DFT results

## hexagonal LiCdP (P63mc, no. 186)
PET-OMAD-S (machine-learned potential) results
formation enthalpy: -0.41 eV/atom